* SnSi6C in P-42m, +1.2% biaxial strain in the (001) plane: hybrid DFT (HSE06) E(ε) − E(0) 2.992 meV atom⁻¹, avg. in-plane stress (+ = tension) 2.122 GPa